Simulation summary

* tetragonal Br2Cl4PdTl2 (I4/mmm), (100) facet, 6.9-Å-thick slab: r2SCAN meta-GGA ionization potential 7.26 eV
* monoclinic As2BaGeO8 (C2/m), neutral V_As center, 36-atom supercell: HSE06 hybrid DFT calculated widest gap near the Fermi level 3.026 eV, calculated gap between filled and empty levels 3.026 eV, net spin moment of the cell 1 μB, largest spin moment on one atom 0.744 μB
* Hf2ZrNbN4 (P4/mmm), neutral Nb-on-Zr antisite, 32-atom cell: optPBE-vdW density of states within about 0.4 eV of the Fermi level 0.391 states/eV per atom
* ZrTi2N (Cmmm), neutral Zr interstitial, 36-atom cell, from the pure elements: DFT-LDA (remark: doubtful: it includes the strain energy of another functional's geometry) defect formation energy 4.43 eV
* orthorhombic ordered V3W0.5Mo0.5 (Amm2), Mn_Mo center, 1 out of 4: r2SCAN+rVV10 (remark: doubtful: it includes the strain energy of another functional's geometry) substitution energy 0.11 eV
* monoclinic Ga5In2P3Sb4 (Cm), N_P center (next to 4 In), 1 out of 9: r2SCAN+D4 substitution energy 1.31 eV
* orthorhombic Ge2MoSi4Ti2 (C222): BEEF-vdW density of states within about 0.4 eV of the Fermi level 0.334 states/eV per atom
* ZnSnSb2 (I-42d), Ta substituting for Sn, 1 in 8: Hartree-Fock net spin moment of the cell 1 μB, largest spin moment on one atom 0.895 μB
* tetragonal Mo4Ta5 (I4/mmm): r2SCAN meta-GGA lattice constant a 9.707 Å, lattice constant c 3.214 Å, density 14.13 g/cm³, mean distance to the nearest neighbour 2.757 Å, shortest distance between two atoms 2.745 Å
* trigonal Bi3Ca9N2 (P-3m1), neutral V_N center, 28-atom supercell, elemental reference states: HSE06 hybrid DFT (remark: doubtful: it includes the strain energy of another functional's geometry) defect formation energy 3.74 eV
* orthorhombic Hg2MgSSe2 (Cmc21): GGA-PBEsol energy of formation -0.56 eV per atom
* monoclinic ordered TaWSe3.5Te0.5 (Pm), neutral Se_i center, 24-atom supercell, elemental reference states: optB88-vdW (remark: doubtful: it includes the strain energy of another functional's geometry) defect formation energy 2.60 eV
* tetragonal GeLaTi (P4/nmm), (100) facet, 8.2-Å-thick slab: HSE12s density of states within about 0.2 eV of the Fermi level 0.337 states/eV per atom, spin polarisation near the Fermi level -15.63 %, largest spin moment on one atom 1.081 μB
* WFe2Al (P4/mmm), (110) surface, 8.1 Å film: EAM (force field) surface energy 2.02 J/m²
* trigonal Mo2N6V3Zr (P3m1): vdW-DF-C09 (remark: doubtful: it includes the strain energy of another functional's geometry) energy of formation -1.33 eV per atom
* In4AsP3S4 (Cm): GGA-PBEsol density 5.143 g/cm³, mean distance to the nearest neighbour 2.498 Å, lattice constant a 7.842 Å, lattice constant b 7.451 Å, lattice constant c 9.005 Å, β of the conventional cell 112.0 °